Computed values

[HSE06] Li₂Y₁₄IrO₁₄I₁₈Cl (P-1): calculated band gap = 2.17 eV
[G0W0 with spin-orbit coupling] LiTeO₂Br (P2₁/m): calculated band gap = 4.12 eV